Computed values

gaseous LuH2, name: lutetium dihydride by G0W0@ωB97X-D3(BJ)//ωB97X-D3(BJ) (remark: not checked against measurements) -> binding energy of occupied level 1 (counted from the highest, with levels of like energy grouped) 6.6 eV, binding energy of occupied level 2 (counted from the highest, with levels of like energy grouped) 9.4 eV, binding energy of occupied level 3 (counted from the highest, with levels of like energy grouped) 9.7 eV, binding energy of occupied level 4 (counted from the highest, with levels of like energy grouped) 10.5 eV, binding energy of occupied level 5 (counted from the highest, with levels of like energy grouped) 10.8 eV, binding energy of occupied level 6 (counted from the highest, with levels of like energy grouped) 16.7 eV
gaseous AsH(SiH3), name: hydrido(silyl)arsenic by G0W0@ωB97X-D3(BJ)//ωB97X-D3(BJ) (remark: not checked against measurements) -> binding energy of occupied level 1 (counted from the highest, with levels of like energy grouped) 9.2 eV, binding energy of occupied level 2 (counted from the highest, with levels of like energy grouped) 9.9 eV, binding energy of occupied level 3 (counted from the highest, with levels of like energy grouped) 10.3 eV, binding energy of occupied level 4 (counted from the highest, with levels of like energy grouped) 11.9 eV, binding energy of occupied level 5 (counted from the highest, with levels of like energy grouped) 12.8 eV, binding energy of occupied level 6 (counted from the highest, with levels of like energy grouped) 13.1 eV